Within r2SCAN meta-GGA, cubic Au$_4$Ge$_4$LiMg$_3$ in P-43m is found to have a spectral width of the transparent region above the lowest plasmon frequency of 0.00 eV, a bandwidth of hyperbolic dispersion of 0.00 eV, a CIELAB chroma of 53, a lightness L* of 84, a color coordinate a* of -2 and a yellowness (b*) of 53.
Within r2SCAN+rVV10, tetragonal BrITl in I-4m2 is found to have a spectral width of the transparent region above the lowest plasmon frequency of 1.00 eV, a bandwidth of hyperbolic dispersion of 3.02 eV, a CIELAB chroma of 2, a lightness L* of 70, a color coordinate a* of -1 and a yellowness (b*) of 2.
hexagonal CuSiSr in P-6m2 was studied in r2SCAN meta-GGA, where its spectral width of the transparent region above the lowest plasmon frequency equals 0.00 eV, its bandwidth of hyperbolic dispersion equals 0.63 eV, its CIELAB chroma equals 10, its lightness L* equals 86, its color coordinate a* equals -4 and its yellowness (b*) equals 8.
monoclinic Br$_2$ORe in C2/m was studied in r2SCAN meta-GGA, where its spectral width of the transparent region above the lowest plasmon frequency equals 0.00 eV, its bandwidth of hyperbolic dispersion equals 1.92 eV, its CIELAB chroma equals 3, its lightness L* equals 74, its color coordinate a* equals -2 and its yellowness (b*) equals 1.
rhombohedral BaTe$_2$Y in R-3m was studied in r2SCAN+rVV10, where its spectral width of the transparent region above the lowest plasmon frequency equals 0.00 eV, its bandwidth of hyperbolic dispersion equals 0.00 eV, its CIELAB chroma equals 21, its lightness L* equals 40, its color coordinate a* equals 0.00 and its yellowness (b*) equals -21.
Within r2SCAN+D4, tetragonal Cd$_2$Cl$_5$Zr in I4/m is found to have a spectral width of the transparent region above the lowest plasmon frequency of 1.93 eV, a bandwidth of hyperbolic dispersion of 1.50 eV, a CIELAB chroma of 8, a lightness L* of 42, a color coordinate a* of 7 and a yellowness (b*) of -4.
Within r2SCAN meta-GGA, trigonal AuF$_6$Hg$_2$Nb in P-31m is found to have a spectral width of the transparent region above the lowest plasmon frequency of 0.00 eV, a bandwidth of hyperbolic dispersion of 2.56 eV, a CIELAB chroma of 18, a lightness L* of 81, a color coordinate a* of 0.00 and a yellowness (b*) of 18.
Within r2SCAN+rVV10, rhombohedral Cu$_2$NaS$_2$ in R-3m is found to have a spectral width of the transparent region above the lowest plasmon frequency of 0.94 eV, a bandwidth of hyperbolic dispersion of 1.61 eV, a CIELAB chroma of 45, a lightness L* of 47, a color coordinate a* of 44 and a yellowness (b*) of 7.
Within r2SCAN+rVV10, Rb2C6H in P-3m1 is found to have a spectral width of the transparent region above the lowest plasmon frequency of 0.99 eV, a bandwidth of hyperbolic dispersion of 0.60 eV, a CIELAB chroma of 80, a lightness L* of 73, a color coordinate a* of -3 and a yellowness (b*) of 80.
hexagonal B$_2$Mg$_3$ in P6$_3$/mmc was studied in r2SCAN meta-GGA, where its spectral width of the transparent region above the lowest plasmon frequency equals 0.00 eV and its minimum plasma energy over polarizations equals 4.68 eV.
rhombohedral HfLiS$_2$ in R-3m was studied in r2SCAN+rVV10, where its spectral width of the transparent region above the lowest plasmon frequency equals 0.88 eV, its bandwidth of hyperbolic dispersion equals 1.20 eV, its CIELAB chroma equals 35, its lightness L* equals 42, its color coordinate a* equals 32 and its yellowness (b*) equals -15.
rhombohedral CaS$_2$Y in R-3m was studied in r2SCAN meta-GGA, where its spectral width of the transparent region above the lowest plasmon frequency equals 1.74 eV, its bandwidth of hyperbolic dispersion equals 0.00 eV, its CIELAB chroma equals 63, its lightness L* equals 54, its color coordinate a* equals 41 and its yellowness (b*) equals 47.
Within r2SCAN meta-GGA, 2H-S$_2$Ta is found to have a spectral width of the transparent region above the lowest plasmon frequency of 0.27 eV, a bandwidth of hyperbolic dispersion of 0.46 eV, a CIELAB chroma of 8, a lightness L* of 56, a color coordinate a* of 2 and a yellowness (b*) of -8.
Within r2SCAN+rVV10, orthorhombic H$_7$RbRh$_2$ in Cmmm is found to have a spectral width of the transparent region above the lowest plasmon frequency of 0.07 eV, a bandwidth of hyperbolic dispersion of 1.21 eV, a CIELAB chroma of 34, a lightness L* of 74, a color coordinate a* of -11 and a yellowness (b*) of 32.
Within r2SCAN+rVV10, KTlC4 in Immm is found to have a spectral width of the transparent region above the lowest plasmon frequency of 0.00 eV, a bandwidth of hyperbolic dispersion of 1.83 eV, a CIELAB chroma of 13, a lightness L* of 87, a color coordinate a* of -6 and a yellowness (b*) of 12.